Computed values

Rb3SrMn2F9 (space group P-3m1, #164) / r2SCAN+U shifted to the HSE06 gap / n∞: 1.47 / high-frequency dielectric constant ε∞: 2.17 / refractive index at 589 nm: 1.48 / long-wavelength Δn: 0.001 / birefringence Δn at 589 nm: 0.001 / Vd: 83
Y2ZnCrO6 (space group P-1) / r2SCAN+U / elastic stiffness constant C44: 57.2 GPa / elastic stiffness constant C55: 73.4 GPa / elastic stiffness constant C66: 71.7 GPa / elastic stiffness constant C14: -22.4 GPa / elastic stiffness constant C15: -10.2 GPa / elastic stiffness constant C16: 24.2 GPa
SrCa2BN3 (space group P4/mmm, #123) / r2SCAN shifted to the HSE06 gap / RI at 589 nm (polarization ⊥ c): 2.24 / index of refraction for c-polarized light (589 nm): 2.90
BaCrO4 (space group P21/c, #14) / r2SCAN / n-type DOS effective mass: 12 mₑ / effective DOS Nc (T = 300 K): 1.1e+21 per cm³ / energy of the next conduction band above the lowest one: 0.00 eV / mh*: 6.7 mₑ / mdh*: 5.7 mₑ / Nv at room temperature: 3.4e+20 per cm³